With r2SCAN, we obtain for Pt7ZnSi2 (I4/mmm) an imaginary part of the interband dielectric function at 0.5 eV of 99, an imaginary part of the interband dielectric function at 0.75 eV of 52, an imaginary part of the interband dielectric function at 1 eV of 42, an imaginary part of the interband dielectric function at 1.25 eV of 49, an imaginary part of the interband dielectric function at 1.5 eV of 35 and an imaginary part of the interband dielectric function at 2 eV of 27.

With r2SCAN, we obtain for Aurivillius-phase BaBi<sub>2</sub>Nb<sub>2</sub>O<sub>9</sub> an electron band mass of 0.47 m0.

With r2SCAN, we obtain for KNiTiS<sub>3</sub> (P2<sub>1</sub>/m) a m*<sub>h</sub> (∥ [101]) of 0.71 m0, a b-axis hole mass m<sub>h</sub>,b of 1.4 m0 and a hole effective mass at 5° from [10−1] of 37 m0.

Calculations on RhPtGe<sub>4</sub> (C2/c) with r2SCAN yield a L* value of 78, an a* value of -1, a b* coordinate in CIELAB colour space of 1 and a CIE 1976 a,b chroma of 1.

With r2SCAN+rVV10, we obtain for GdI<sub>2</sub> (P6<sub>3</sub>/mmc) an energy offset ΔE to the next same-spin valence band of 2.61 eV.

With HSE06, we obtain for KCe<sub>2</sub>I<sub>6</sub> (P-31m) a calculated band-gap energy of 0.79 eV.

Calculations on Y<sub>2</sub>CoIrSi<sub>4</sub> (Amm2) with r2SCAN yield an elastic constant C<sub>44</sub> of 61.7 GPa, an elastic constant C<sub>55</sub> of 65.0 GPa and an elastic constant C<sub>66</sub> of 44.9 GPa.

Calculations on GdRh<sub>2</sub>Si<sub>2</sub> (I4/mmm) with r2SCAN (remark: metallic, and in good metals electrons carry most of the heat) yield a ratio of bulk modulus to shear modulus of 1.63, a v<sub>l</sub> of 5.90 km s⁻¹, a transverse speed of sound of 3.43 km s⁻¹, a mean acoustic wave velocity of 3.81 km s⁻¹, a Debye temperature T<sub>D</sub> of 446 K and a glass limit of κ<sub>lat</sub> of 1.1 W/m-K.

With r2SCAN+rVV10, we obtain for Fr2HgSe (Fm-3m) an E<sub>hull</sub> of 42 meV/atom, a density of 7.46 g/cm3 and a heat of formation with spin-orbit effects included of -0.882 eV per atom.

Calculations on K2GeF8 (C2/m) with r2SCAN shifted to the HSE06 gap yield a n<sub>∞</sub> of 1.39, a high-frequency relative permittivity of 1.92, a refractive index at a wavelength of 589 nm of 1.39, a long-wavelength refractive-index anisotropy of 0.116, a Δn at 589 nm of 0.126 and an Abbe coefficient of 73.

With r2SCAN, we obtain for Ag3SnI2F6 (C2/m) a mean Bader charge on silver atoms of 0.65 e, a mean Bader charge on tin atoms of 2.82 e, a mean Bader charge on iodine atoms of -0.10 e and a mean Bader charge on fluorine atoms of -0.76 e.

With r2SCAN, we obtain for MgPd<sub>4</sub>Sb (Cmmm) a density of states at the Fermi level with spin-orbit coupling of 0.32 per eV per atom.